Computed values

gupeiite (Fe3Si), uniaxial ε_[001] = +2.4%, ε_⊥ = 0; LDA (VWN); density of states N(E) averaged over approximately E_F ± 0.2 eV: 1.030 states/eV per atom; mean carrier speed at the Fermi energy: 1.897 10⁵ m/s; spin polarization P close to the Fermi level: 18.86 %; largest single-site spin moment (m_max): 2.441 μ_B; vs observed: unstrained Fe3Si (DO3, Fm-3m): ordered moment 2.2 μB (for Fe, Fe [B] site, 8 Fe neighbours)
tetragonal Mo2P (space group I4/mcm); r²SCAN; density of states N(E) averaged over approximately E_F ± 0.2 eV: 0.730 states/eV per atom